Simulation summary

| crystal | symmetry | theory | result |
|---|---|---|---|
| Ba4BiI3 | P2/c | r2SCAN+rVV10 | E_form -1.59 eV atom⁻¹ |
| SrZn3Sn2 | C2/m | r²SCAN | electric field gradient Vzz at Sr 1.24 ×10²¹ V/m²; Sr quadrupolar asymmetry parameter ηQ 0.12; absolute value of the nuclear quadrupole coupling constant of strontium 9.17 MHz; highest zero-field quadrupole resonance frequency of the Sr nuclei 1.53 MHz |
| CuAl | Cmcm | r²SCAN | DOS at EF 0.24 per eV per atom |
| Y2ZrSb3 | I4/mmm | r2SCAN+rVV10 | interband ε2 at 0.5 eV 14; interband ε2 at 0.75 eV 9.8; interband ε2 at 1 eV 11; interband ε2 at 1.25 eV 9.6; interband ε2 at 1.5 eV 9.3; interband ε2 at 2 eV 12 |